Computed values

gaseous NiOCl2
functional: PW6B95-D3(BJ)//ωB97X-D3(BJ)
energy of the triplet relative to the quintet: 18.2 kJ/mol